Computed values

* YNiAl2 (space group Cmcm): r2SCAN calculated density 4.72 g/cc, ΔE vs. competing phases -39 meV per atom, atomisation energy per atom 4.67 eV/atom, DOS at EF 0.38 per eV per atom
* Sc5O7 (space group P-1), (1-11) surface: r2SCAN surface energy 1.09 J/m^2
* ZrWTc2 (space group Fm-3m), (211) surface: r2SCAN surface energy 3.01 J/m^2
* Al2GeTe (space group I-42d), (211) surface: r2SCAN+rVV10 surface energy 0.85 J/m^2
* Sr2Ga3 (space group Immm): r2SCAN volume per atom 26.1 Å³ per atom
* Chevrel phase LuMo6S8: PBEsol with the coupling to phonons Sommerfeld coefficient 22.56 mJ/(mol K²)
* Sc2NbNi9 (space group P63/mmc), (10-12) surface, no spin: r2SCAN surface energy 2.39 J/m^2
* Zr2TiN (space group Immm): r2SCAN shear modulus of elasticity 78 GPa, Young's modulus 199 GPa